First-principles data

| Compound | Symmetry | Functional | net magnetic moment μ [μ_B/atom] |
|---|---|---|---|
| orthorhombic Hf₂ZrCo₂Si₃ (hafnium zirconium cobalt silicide) | Cmcm | r2SCAN meta-GGA | 0.18 |
| tetragonal HfTi₂ZnN (hafnium titanium zinc nitride) | P4/mmm | r2SCAN meta-GGA | 0.18 |
| cubic Pb₂NiWO₆ (lead nickel tungsten oxide) | Fm-3m | r2SCAN+U | 0.00 |
| hexagonal Ta-Co compound TaCo | P6₃/mmc | r2SCAN meta-GGA | 0.26 |
| tetragonal Ti-W-Bi compound Ti₄WBi₂ | I4/mcm | r2SCAN meta-GGA | 0.00 |
| orthorhombic NpV₂PoO₈ | Imm2 | r2SCAN meta-GGA | 0.42 |
| rhombohedral Cu₂SF | R-3m | r2SCAN meta-GGA | 0.00 |
| orthorhombic UAmS₃ (uranium americium sulfide) | Pnma | r2SCAN meta-GGA | 1.80 |
| trigonal Sr-Ca compound SrCa₂ | P-3m1 | r2SCAN meta-GGA | 0.17 |
| orthorhombic KTl₂CuCl₅ (potassium thallium copper chloride) | Ibam | r2SCAN+rVV10 | 0.00 |
| orthorhombic La-Ni-Zn compound La₅NiZn₂ | Pbam | r2SCAN meta-GGA | 0.00 |
| orthorhombic YMnInS₃ (yttrium manganese indium sulfide) | Pnma | r2SCAN meta-GGA | 0.00 |